{"formula": "FeRh4Ga3", "sg": "P4/mmm", "xc": "r2SCAN, from the optical spectrum", "free-carrier plasma energy [eV]": 2.42}
{"formula": "tetragonal Nb4CrSi3", "sg": "I4/mcm, #140", "xc": "r2SCAN, from the optical spectrum", "free-carrier plasma energy [eV]": 2.00}